| formula | space group | case | theory | result |
|---|---|---|---|---|
| Mn₂Co₄GaSn | R3̄m | - | LDA | net magnetization 1.2 Bohr magnetons per atom |
| KYGa₂Sb₂ | Pmm2 | pressurized to 3 GPa | LDA | electronic density of states near the Fermi level (within about 0.2 eV) 0.323 states/eV per atom |